Computed values

1. tetragonal ordered GaAs0.5Sb0.5 (space group P-4m2), +2.25% (001) biaxial strain: PET-OMAD-S+D3(BJ) (machine-learned potential) volume 25 Å3/atom